HSE06 gives YTa3O9 (space group No. 11) a calculated bandgap of 4.93 eV.
r2SCAN predicts that Ti4NbCo5 (space group No. 123) has a ratio of the second-largest to the largest principal plasma energy of 1, a solar-weighted absorptance of a planar surface of 47 %, a daylight transmittance at a film thickness of 10 nm of 21 %, a localized surface plasmon resonance quality factor −ε1/ε2 at 633 nm of 0.00, a reflectivity R(λ = 633 nm) of 49 % and an absolute reflectance anisotropy between polarizations at 633 nm of 0 points.
HSE06 gives NaCaYWO6 (space group P21) a calculated bandgap of 5.03 eV.
Ziman's formula (on r²SCAN's electron-phonon coupling, with PBEsol's spin-orbit correction) predicts that CaF2-type PtGa2 has a r2SCAN phonon-limited temperature coefficient of resistivity α at room temperature with any correction for spin-orbit coupling of 0.347 % per K.
the Boltzmann equation for a metal (on r²SCAN's electron-phonon coupling, with PBEsol's spin-orbit correction) predicts that TaV4Tc3 (space group No. 229) (spin-orbit: if heavy) has a phonon contribution to the electrical resistivity at room temperature at the r2SCAN level, with any spin-orbit coupling (SOC) correction included of 7.65 uOhm cm, a lowest principal value of ρe-ph at room temperature from r2SCAN with any correction for spin-orbit interaction of 7.65 uOhm cm, a resistivity anisotropy ρ_max/ρ_min (r2SCAN, with any spin-orbit correction) of 1.00, an electron mean free path λ at room temperature (r2SCAN, with any SOC correction) of 15.1 nm, a τ_Drude(300 K) of 19.5 fs and a r2SCAN resistivity of a square wire of width 8 nm at room temperature, including any spin-orbit correction of 22.4 uOhm cm.
r2SCAN gives Sr2SiO3Cl2 (space group No. 87) a net magnetization of 0.00 μB/atom.
r²SCAN+U predicts that PdCrSbO6 (space group No. 102) has a net magnetization of 0.00 μB/atom.
r2SCAN gives ScSbS3 (space group No. 62) a shear elastic modulus of 21 GPa and a Young modulus of 51 GPa.
PBEsol gives the LaCu2In2(010) surface (space group No. 12) a surface formation energy of 1.16 J m⁻².
r²SCAN+U+rVV10 predicts that La3FeO6 (space group Cmc21) has a calculated bandgap of 3.16 eV.
r2SCAN gives the Zr4ON3(201) surface (space group No. 65) a surface formation energy of 1.53 J m⁻².
r²SCAN+rVV10 predicts that ordered CdTe0.8S0.2 (space group No. 82) (temperature: 300) has a highest principal lattice thermal conductivity (LTC) at room temperature from an r2SCAN phonon BTE calculation of 3.75 W m⁻¹ K⁻¹, an average lattice thermal conductivity κL at room temperature without isotope scattering (Boltzmann transport equation, r2SCAN) of 3.57 W m⁻¹ K⁻¹, a τ_4ph⁻¹/τ_tot⁻¹ for heat-carrying modes (r2SCAN-BTE, T = 300 K) of 27.5 %, a cutoff MFP giving half of the total lattice thermal conductivity at room temperature by the BTE with the r2SCAN meta-GGA of 183.0 nm, a lattice thermal conductivity along the a axis at room temperature from the Boltzmann transport equation with r2SCAN of 3.75 W m⁻¹ K⁻¹ and a lattice contribution to the thermal conductivity along b at room temperature (Boltzmann transport, r2SCAN meta-GGA) of 3.75 W m⁻¹ K⁻¹.